First-principles data

isolated neutral C–Sn atom pair, zero of energy at infinitely separated atoms, lowest electronic state obtained | scalar-relativistic LDA (remark: not checked against measurements) | energy relative to the separated atoms at R = 1 Å: 46.54 eV | energy relative to the separated atoms at R = 1.1 Å: 28.29 eV | energy relative to the separated atoms at R = 1.2 Å: 16.35 eV | energy relative to the separated atoms at R = 1.3 Å: 8.474 eV | energy relative to the separated atoms at R = 1.4 Å: 3.332 eV | energy relative to the separated atoms at R = 1.5 Å: 0.081 eV